Simulation summary

Within r2SCAN meta-GGA, a (110)-oriented BaF2 surface (space group Fm-3m) (fluorite-type structure, 15.3 Å slab, with a stepped cut in a cell of 4.38 × 12.39 Å) (remark: may be a surface state) is found to have an energy to raise an electron from the highest filled state to the vacuum level of 7.02 eV.
The N_i–Sb_Si pair in c-Si (charge +2, Cs symmetry, local vibrational mode: the 2nd highest of 2) was studied in PBEsol at r2SCAN's lattice, where its harmonic vibrational frequency (64-site supercell, single k-point) equals 864 cm^-1.
The etch step (*O)3SiF + MeOH(g) → (*O)2SiF(OCH3) + *OH (MeOH breaking the Si-O back bond) on a-SiO2 surface with OH coverage of 4.1 nm⁻² (at the Si atom initially bonded to one F (1.58 Å) and three O (1.60, 1.61, 1.63 Å), 1.63 Å bond cleaved, 1.45 nm² surface cell) was studied in r2SCAN+rVV10 (remark: one patch of a glass that a learned potential made; one site of one small amorphous model; the reference surface relaxed to a lower form; the surface is metastable, as it has a lower form), where its new Si-O bond length in the product equals 1.63 Å and its new O-H bond length in the product equals 0.97 Å.
Within rev-vdW-DF2, one copper atom incorporated on the aluminum sublattice of Al3Sc at 2.5 Å below the Al/Sc-terminated (111) face (remark: this method missed its lab check on pure metals) is found to have an E_f(Cu_Al) with respect to solid Cu and Al of 0.48 eV and an energy change on moving the impurity to this site from an equivalent site 4.9 Å below the surface of 0.18 eV.